1. ordered CaAl1.5Ga2.5 (#21): optPBE-vdW formation energy per atom -0.4 eV per atom
2. ScSbSeTe2 (#160): HSE06+D3(BJ) (remark: doubtful: it includes the strain energy of another functional's geometry) formation energy per atom -0.9 eV per atom
3. NaSrHfNbO6 (#216): GGA-PBEsol formation energy per atom -3.0 eV per atom
4. La6Sn3Se2 (I4/mmm): GGA-PBEsol formation energy per atom -0.9 eV per atom
5. PbSn2HgS4 (#10): PET-OMAD-S (machine-learned potential) formation energy per atom -0.4 eV per atom
6. Ba2Ag3Se2Te2 (#139): PET-MAD-S 1.6 (machine-learned potential) formation energy per atom -0.9 eV per atom
7. RuIr3O8 (#71): SevenNet-l3i5 (machine-learned potential) formation energy per atom -0.8 eV per atom
8. TaNb2MoAs4 (Pmm2): GGA-PBEsol formation energy per atom -0.6 eV per atom